Simulation summary

At the PBEsol ΔSCF on HSE06 geometries level, an O atom (bonded to 1 Zn at 1.99 Å and 2 In at 2.04 Å; 3.5 Å from the defect's centre; 1.2 Å into the amorphous InGaZnO4 from the interface) at an O vacancy with added H (charge +1; 1.3 Å into the amorphous SiO2 from the interface) in a stack of amorphous SiO2 on amorphous InGaZnO4 (remark: atoms' shifts narrowly missed their lab check; one small model of the interface; includes a wider rearrangement of the stack; atoms move off their sites; the passivant doesn't stay bonded at the defect; a lower structure may be missing) shows a ΔEB(O 1s) referenced to the average line position inside the a-InGaZnO4 layer without the defect of -0.06 eV, an initial-state (IS) core-level shift ΔEIS of O 1s, with the mean binding energy inside the defect-free amorphous InGaZnO4 taken as zero of -0.06 eV and a final-state shift ΔEFS(O 1s) vs. the mean line inside a-InGaZnO4 without the defect of 0.00 eV.